DFT-r2SCAN predicts that Cr1 Li1 Na1 Se4 Ti1 in P2/m (SL with (m, n) = (1, 1)) has a theoretical density of 4.629 g/cm3, an average distance from each atom to its closest neighbor of 2.641 angstrom, a lattice parameter along the a axis of 6.526 angstrom, a b of 3.746 angstrom, a length of lattice vector c of 6.885 angstrom and an angle between the a and c axes of the conventional cell of 108.2 °.

DFT-r2SCAN predicts that Co2 Ge1 Hf1 Si1 in I4mm (SL with (m, n) = (3, 3)) has a theoretical density of 9.712 g/cm3, an average distance from each atom to its closest neighbor of 2.370 angstrom, a lattice parameter along the a axis of 3.733 angstrom, a length of lattice vector c of 29.23 angstrom, a mean separation ⟨d⟩ between silicon and its 5 closest neighbors of 2.241 angstrom and a mean separation ⟨d⟩ between germanium and its 5 closest neighbors of 2.304 angstrom.

DFT-r2SCAN gives Mn2 Ni2 Pt1 in P4/m (SL with (m, n) = (1, 1)) a theoretical density of 10.80 g/cm3, an average distance from each atom to its closest neighbor of 2.546 angstrom, a lattice parameter along the a axis of 6.138 angstrom, a length of lattice vector c of 3.447 angstrom, a mean separation ⟨d⟩ between nickel and its 12 closest neighbors of 2.637 angstrom and a mean separation ⟨d⟩ between manganese and its 12 closest neighbors of 2.653 angstrom.

DFT-r2SCAN gives Mg2PtCu3 in R-3m a theoretical density of 8.208 g/cm3, an average distance from each atom to its closest neighbor of 2.590 angstrom, a lattice parameter along the a axis of 4.850 angstrom, a length of lattice vector c of 12.94 angstrom and a mean separation ⟨d⟩ between platinum and its 12 closest neighbors of 2.709 angstrom.

DFT-r2SCAN gives TiRhCu in Cmcm a theoretical density of 8.633 g/cm3, an average distance from each atom to its closest neighbor of 2.578 angstrom, a lattice parameter along the a axis of 3.287 angstrom, a b of 12.66 angstrom, a length of lattice vector c of 3.964 angstrom and a mean separation ⟨d⟩ between rhodium and its 10 closest neighbors of 2.686 angstrom.

DFT-r2SCAN predicts that AuNiO2 in R-3m has a theoretical density of 10.47 g/cm3, an average distance from each atom to its closest neighbor of 1.985 angstrom, a lattice parameter along the a axis of 2.955 angstrom, a length of lattice vector c of 18.09 angstrom and a mean separation ⟨d⟩ between nickel and its 6 closest neighbors of 1.969 angstrom.

DFT-r2SCAN gives Cd2TeSSe4 in C2/m (1 + 1 superlattice) a theoretical density of 5.861 g/cm3, an average distance from each atom to its closest neighbor of 2.652 angstrom, a lattice parameter along the a axis of 7.552 angstrom, a b of 3.841 angstrom, a length of lattice vector c of 13.69 angstrom and an angle between the a and c axes of the conventional cell of 90.80 °.

DFT-r2SCAN gives Nb1 Ta1 Ti6 in P21/m (SL with (m, n) = (2, 2)) a theoretical density of 6.677 g/cm3, an average distance from each atom to its closest neighbor of 2.755 angstrom, a lattice parameter along the a axis of 5.253 angstrom, a b of 5.634 angstrom, a length of lattice vector c of 9.430 angstrom and an angle between the a and c axes of the conventional cell of 90.01 °.